DFT results

| crystal | space group | functional | shear modulus [GPa] | Young's modulus (Y) [GPa] |
|---|---|---|---|---|
| Ba₉Bi₂Te₆ | P2₁/c | r²SCAN+rVV10 | 14 | 37 |